{"compound": "Al₃AsNa₂Te₄", "space_group": "P1, No. 1", "method": "HSEsol", "net magnetic moment [μB/atom]": 0.00}